Simulation summary

| formula | system | theory | remark | reaction energy from total electronic energies [eV] | Δ_rG at 200 °C, p_i = 1 bar for every gas [eV] | Δ_rG at 300 °C, p_i = 1 bar for every gas [eV] | Δ_rG at 400 °C, p_i = 1 bar for every gas [eV] |
|---|---|---|---|---|---|---|---|
| reaction Cu(hfac)(vtms)(g) + 18/5 H2O(g) → Cu(s) + vtms(g) + 14/5 CO2(g) + 11/10 C2H2(g) + 6 HF(g) | hfac: hexafluoroacetylacetonate, vtms: vinyltrimethylsilane, SiC5H12 | RPBE//rev-vdW-DF2 | this method missed its lab check, putting depositions too far uphill | -0.80 | -5.74 | -6.68 | -7.63 |
| reaction Pt(CH3)2(cod)(g) + 6 H2(g) → Pt(s) + 5/2 C2H4(g) + 5 CH4(g) | cod: 1,5-cyclooctadiene | rev-vdW-DF2 | this method missed its lab check, putting depositions too far uphill | -4.03 | -4.46 | -4.69 | -4.89 |
| the reaction 2 Ni(CH2CHCH2)Cp(g) + 6 Al(CH3)2Cl(g) → Ni2Al3(s) + 3 Al(CH3)Cl2(g) + 7 C2H2(g) + 11 CH3(g) | - | r2SCAN+rVV10//rev-vdW-DF2 | this method missed its lab check, putting depositions too far uphill | 29.22 | 18.58 | 16.70 | 14.81 |
| the reaction Co(iPr-amd)2(g) → Co(s) + 2 CH3CN(g) + 5 C2H4(g) + 2 HCN(g) + 3 H2(g) | iPr-amd: N,N'-diisopropylacetamidinate | r2SCAN+rVV10//rev-vdW-DF2 | this method missed its lab check, putting depositions too far uphill | 11.34 | 1.74 | 0.04 | -1.66 |
| reaction MoO2(acac)2(g) + H2(g) → Mo(s) + 6 CO(g) + 4 CH4(g) | acac: acetylacetonate | r2SCAN+rVV10//rev-vdW-DF2 | this method missed its lab check, putting depositions too far uphill | 6.65 | 0.27 | -0.95 | -2.15 |
| the reaction W(C6H6)2(g) → W(s) + 2 C6H6(g) | - | optB88-vdW//rev-vdW-DF2 | this method missed its lab check, putting depositions too far uphill | -2.61 | -3.34 | -3.49 | -3.65 |
| reaction Rh(C2H4)2(acac)(g) + 47/4 O2(g) → Rh(s) + 9 CO2(g) + 15/2 H2O(g) | acac: acetylacetonate | RPBE//rev-vdW-DF2 | this method missed its lab check, putting depositions too far uphill | -48.58 | -50.57 | -51.03 | -51.49 |
| reaction Ni(tmeda)Cl2(g) + CH3CH(CH3)OH(g) → Ni(s) + tmeda(g) + CH3C(CH3)O(g) + 2 HCl(g) | tmeda: tetramethylethylenediamine | optB88-vdW//rev-vdW-DF2 | this method missed its lab check, putting depositions too far uphill | 1.53 | -0.41 | -0.74 | -1.07 |
| reaction Co(iPr-dad)2(g) + 2 SiH3N(CH3)2(g) → CoSi2(s) + 2 CH3NCH2(g) + 2 CH3CCH(g) + 3 C2H4(g) + 4 HCN(g) + 8 H2(g) | iPr-dad: 1,4-diisopropyl-1,4-diazabutadiene | rev-vdW-DF2 | this method missed its lab check, putting depositions too far uphill | 14.73 | 1.44 | -0.89 | -3.23 |
| reaction Ru(cymene)(chd)(g) + 69/4 O2(g) → Ru(s) + 16 CO2(g) + 17/2 H2(g) + 5/2 H2O(g) | chd: 1,3-cyclohexadiene, cymene: p-cymene | r2SCAN+rVV10//rev-vdW-DF2 | this method missed its lab check, putting depositions too far uphill | -66.37 | -72.41 | -73.43 | -74.49 |
| the reaction 5 TiF4(g) + 32 SiHCl3(g) → Ti5Si3(s) + 9 SiCl4(g) + 20 SiCl3F(g) + 16 H2(g) | - | rev-vdW-DF2 | this method missed its lab check, putting depositions too far uphill | -2.04 | -4.73 | -5.18 | -5.66 |
| overall reaction RuCl₂(CO)₃(g) + 5/3 Al(CH₃)₃(g) -> RuAl(s) + 2/3 AlCl₃(g) + 5/2 C₂H₆(g) + 3 CO(g) | - | r2SCAN+rVV10//rev-vdW-DF2 | this method missed its lab check, putting depositions too far uphill | -2.68 | -4.33 | -4.68 | -5.01 |